Simulation summary

1. otherwise hydrogen-covered silicon (001)-(2×1) surface with SB steps in the rebonded configuration, reaction SiH3CH3(g) → SiH2CH3* + H* (dissociative adsorption) at the two atoms of the upper terrace's last dimer (bare Si and bare Si), surface cell area 4.73 nm²: HSE06-D3(BJ)//r2SCAN+rVV10 with a CCSD(T) cluster correction (remark: not checked against measurements) adsorption energy before reaction (negative if bound) -0.20 eV, reaction energy (from the separated reactants to the product) -2.22 eV
2. amorphous gallium zinc oxide with an atomic Ga:Zn ratio of 1:5, Zn atom (bonded to 4 O at 1.94 to 2.00 Å), defect-free quenched configuration #1: LAK on r2SCAN geometries (remark: such values missed their lab check; a learned potential made the glass) quadrupole coupling C_Q of ⁶⁷Zn -10.6 MHz
3. zinc-blende InAs (F-43m), substitutional Sc on the In site (Sc_{In}), uncharged defects, concentration 1×10^20 cm^-3: r2SCAN + T-matrix and Boltzmann transport (remark: this method missed its lab check; the host's gap nearly or wholly closes in this functional) reduction of the lattice thermal conductivity at 300 K 37 %, added thermal resistivity at 300 K 24 m K/kW
4. process e⁻ + GeF(OH) → GeF + OH⁻ (dissociative attachment, gas phase): B2GP-PLYP-D3(BJ)//ωB97X-D3(BJ) (remark: not checked against measurements) thermochemical threshold energy at 0 K 2.88 eV
5. gaseous Ir(CO)(N2), name: carbonyl(dinitrogen)iridium: ωB97M-V without VV10//ωB97X-D3(BJ) (remark: not checked against measurements) mean static electronic polarizability 11.4 Å³
6. dissociation of CH3CF3 into CH3CF2 and F in the gas phase, parent molecule: 1,1,1-trifluoroethane: PBE0-D3(BJ)//ωB97X-D3(BJ) (remark: not checked against measurements) bond dissociation energy at 0 K 5.27 eV
7. adsorbed titanium cluster of 5 atoms on graphene, without surface reaction: rev-vdW-DF2 (remark: the same calculation in r2SCAN+rVV10 missed its lab check) energy of the heaped or upright form less the flat-lying form -0.67 eV
8. O(2×2)/Ru(0001) surface with hcp-site O at 1/4 ML coverage, O atom (in C5CrO5; bonded to C, and to Ru of the surface; one of 2 alike) of reacted Cr(CO)6 (split into C5CrO5 (on Ru) and CO (on Ru)), 0.99 nm⁻² coverage: RPBE ΔSCF on r2SCAN+rVV10 geometries (remark: its lab check passed, but had no case like this; other products may be lower) core-level O 1s binding energy (from the Fermi level, calibrated to one measured line) 531.27 eV
9. amorphous Al2O3 with 7.2 OH per nm², phenol adsorbed, 1.11 nm² cell: ωB97M-V//r2SCAN+rVV10 (remark: not checked against measurements; includes a surface proton's move; one patch of a glass that a learned potential made; the slab has a lower form) molecular adsorption energy (negative if bound) -1.30 eV
10. Ca2MgPt2 (Immm), single-crystalline, specularity parameter p = 0, average over crystal orientations: r2SCAN + a Boltzmann size-effect model (remark: not checked against measurements; its bulk resistivity comes from a calculation that missed its lab check) square-wire resistivity at 295 K (5 nm wide) 41.1 μΩ cm, square-wire resistivity at 295 K (10 nm wide) 25.4 μΩ cm, square-wire resistivity at 295 K (20 nm wide) 17.4 μΩ cm, square-wire resistivity at 295 K (50 nm wide) 12.6 μΩ cm
11. La-doped wurtzite AlN (25% of cations replaced), dopants in full columns along [0001], variable-cell relaxation to zero stress, Al36La12N48 supercell, single-domain state: HSE06 (remark: not checked against measurements) piezoelectric constant e33 0.83 C/m², piezoelectric constant e31 -0.41 C/m², piezoelectric constant e15 -0.51 C/m², piezoelectric constant e31,f of a clamped film -0.62 C/m²
12. the reaction CH3CCH* → CH3CC* + H* on Rh(111): harmonic transition-state theory on rev-vdW-DF2 (remark: this method missed its lab check on barriers) log10 of the forward rate constant in s⁻¹ (200 °C) 4.7, log10 of the forward rate constant in s⁻¹ (300 °C) 6.3, log10 of the forward rate constant in s⁻¹ (400 °C) 7.4, log10 of the backward rate constant in s⁻¹ (300 °C, per site at unit coverages) 7.4, log10 of the reaction probability per collision from the gas (300 °C) 0.0
13. hydroxylated (-111) face of monoclinic-phase HfO2 with singly coordinated OH at 2.3 nm⁻² and bridging OH at 2.3 nm⁻², band of the bend of OH bonded to two Hf (the highest in wavenumber of 4 such; one mode per cell) at the reacting site after the step O-H* + Hf(OMe)4 → O-Hf(OMe)3* + MeOH, 1.3 nm² supercell: PBEsol (remark: such values missed their lab check in r2SCAN+rVV10; the product may have lower forms) harmonic wavenumber 1090 cm-1
14. zinc-blende GaAs (F-43m), Sn on Ga's site, charge +1, no free-carrier scattering: HSE06 (partly with r2SCAN force constants) + T-matrix and Boltzmann transport (remark: the same calculation in r2SCAN missed its lab check on dopants that give free carriers; the defect's scattering is probably a little low) lattice thermal conductivity at 300 K (1e17 defects/cm³) 46.2 W/(m K), lattice thermal conductivity at 300 K (1e18 defects/cm³) 46.1 W/(m K), lattice thermal conductivity at 300 K (1e19 defects/cm³) 44.9 W/(m K), lattice thermal conductivity at 300 K (1e20 defects/cm³) 37.3 W/(m K), lattice thermal conductivity at 300 K (1e21 defects/cm³) 20.3 W/(m K)
15. gas-phase dissociative ionization e⁻ + BMe(OH)2 → BMe(OH) + OH⁺ + 2 e⁻: B2GP-PLYP-D3(BJ)//ωB97X-D3(BJ) (remark: not checked against measurements) thermochemical threshold energy at 0 K 19.18 eV
16. the aqueous oxidation of the Si-H bond of Si(SiH3)F2-H (a cluster model of silicon) by H2O2, 3 further explicit waters, etchant at 1 mol/L, multistep oxidation: DLPNO-CCSD(T)/CBS//B3LYP-D4 plus ωB97M-V/SMD solvation (remark: this method missed its lab check) Gibbs energy barrier at 25 °C (largest rise from the reactants or any minimum reached first) 94.4 kJ/mol, log10 of the Eyring rate per bond in s⁻¹ (25 °C, 1 mol/L of etchant) -3.7